First-principles data

Crystal; Space group; Method; Result; observed
HgTl2Se4; I-4; r²SCAN+rVV10; "theoretical density 7.50 g/cm³; ΔE vs. competing phases 40 meV atom⁻¹; energy of cohesion 2.57 eV per atom"; -
Mn3KO6; Cmcm; PBE; "theoretical density 3.61 g/cm³; ΔE vs. competing phases -19 meV atom⁻¹; energy of cohesion 4.92 eV per atom; density of states at the Fermi level 0.63 per eV per atom"; -
ZrNpBaCsO6; P4/nmm; r2SCAN; "theoretical density 7.30 g/cm³; ΔE vs. competing phases 120 meV atom⁻¹; energy of cohesion 6.16 eV per atom"; -
norsethite BaMgC2O6; R-3c; r2SCAN; "theoretical density 3.83 g/cm³; ΔE vs. competing phases 1 meV atom⁻¹; energy of cohesion 5.93 eV per atom"; BaMgC2O6 (norsethite, R32): density 3.838 g/cm³ (powder, X-ray density)
CaMnGe2O6; C2/c; r2SCAN; "theoretical density 4.51 g/cm³; ΔE vs. competing phases -7 meV atom⁻¹; energy of cohesion 5.24 eV per atom"; -
AlSrSbTe4; Pnma; r2SCAN; "theoretical density 4.69 g/cm³; ΔE vs. competing phases 48 meV atom⁻¹; energy of cohesion 3.23 eV per atom"; -
GaI3; R-3; r²SCAN+D4; "theoretical density 5.17 g/cm³; ΔE vs. competing phases 113 meV atom⁻¹"; GaI3 (monoclinic, P21/c): density 4.5 g/cm³ (298 K)
orthorhombic BaCO3; Pnma; r2SCAN; "theoretical density 4.30 g/cm³; energy of cohesion 6.09 eV per atom"; density 4.3 g/cm³ (witherite)
GaI2Br; P21/c; r²SCAN+D4; "theoretical density 4.20 g/cm³; ΔE vs. competing phases 2 meV atom⁻¹"; -
LuPb2; I4/mmm; r2SCAN; "theoretical density 11.68 g/cm³; ΔE vs. competing phases 164 meV atom⁻¹; energy of cohesion 3.51 eV per atom; density of states at the Fermi level 0.86 per eV per atom"; -
AlY2; Pnma; r2SCAN; "theoretical density 4.24 g/cm³; ΔE vs. competing phases -2 meV atom⁻¹; energy of cohesion 4.28 eV per atom; density of states at the Fermi level 0.78 per eV per atom"; density 4.344 g/cm³ (X-ray density)
InCu4Gd; F-43m; r2SCAN; "theoretical density 9.34 g/cm³; ΔE vs. competing phases -18 meV atom⁻¹; energy of cohesion 3.94 eV per atom; density of states at the Fermi level 0.03 per eV per atom"; -
AuAgS; C2/m; r²SCAN+rVV10; "theoretical density 8.37 g/cm³; energy of cohesion 3.42 eV per atom"; AuAgS (petrovskaite): density 9.44 g/cm³ (X-ray density)
VKO3; Pm-3m; PBE; "theoretical density 4.09 g/cm³; ΔE vs. competing phases 296 meV atom⁻¹; energy of cohesion 5.20 eV per atom"; VKO3 (orthorhombic, Pbcm): density 2.9 g/cm³ (directly measured)
Ag2Cu3Ru2Gd12; Imm2; r2SCAN; "theoretical density 8.38 g/cm³; ΔE vs. competing phases 67 meV atom⁻¹; energy of cohesion 4.27 eV per atom; density of states at the Fermi level 0.72 per eV per atom"; -
IrHfGe; P-62m; r2SCAN; "theoretical density 14.99 g/cm³; ΔE vs. competing phases 9 meV atom⁻¹; energy of cohesion 6.67 eV per atom; density of states at the Fermi level 0.52 per eV per atom"; -
CaNiH3; Pm-3m; r2SCAN; "theoretical density 3.94 g/cm³; energy of cohesion 3.27 eV per atom; density of states at the Fermi level 0.163 per eV per atom"; -
Co2TlSe2; I4/mmm; PBEsol; "theoretical density 8.45 g/cm³; density of states at the Fermi level 0.77 per eV per atom"; -
InAgRb2Br6; Pmc21; r²SCAN+rVV10; "theoretical density 4.69 g/cm³; ΔE vs. competing phases 39 meV atom⁻¹; energy of cohesion 2.92 eV per atom"; -
Ni4ZnO5; R3m; r²SCAN+U; "theoretical density 6.54 g/cm³; density of states at the Fermi level 0.061 per eV per atom"; -
FeGaO2(OH)2; Fdd2; r²SCAN+U; "theoretical density 4.95 g/cm³; ΔE vs. competing phases 29 meV atom⁻¹"; -
NaBiHf2O6; C2/m; r2SCAN; "theoretical density 8.66 g/cm³; ΔE vs. competing phases 20 meV atom⁻¹; energy of cohesion 6.18 eV per atom"; -
Ti2CSe; P63/mmc; PBE; "theoretical density 5.75 g/cm³; ΔE vs. competing phases -82 meV atom⁻¹; energy of cohesion 6.34 eV per atom; density of states at the Fermi level 0.28 per eV per atom"; -
MnPO4; C2/c; r2SCAN; "theoretical density 3.78 g/cm³; ΔE vs. competing phases -46 meV atom⁻¹; energy of cohesion 5.29 eV per atom"; MnPO4 (purpurite, Pnma): density 3.4 g/cm³